Calculated properties

compound  space group  method  bulk modulus [GPa]
C5Ta3V2  I4/mmm  DFT-PBEsol  329